Computed values

rhombohedral Sr2AuAl [R3m] was studied in DFT-r2SCAN, where its DOS near E_F (about ±0.2 eV) equals 0.794 states/eV per atom and its average band velocity magnitude at E_F equals 3.931 10⁵ m/s.